First-principles data

Crystal & Case & Method & Remark & Mean reaction energy between zero coverage and this coverage [eV] \\
\hline
m-HfO2(001) with 7.6 bridging OH nm⁻², after Br substitution of 0.9 OH nm⁻² & reaction OH(surface) + HBr(g) → Br(surface) + H2O(g), 1.05 nm² cell & rev-vdW-DF2//r2SCAN+rVV10 & not checked against measurements & -0.06 \\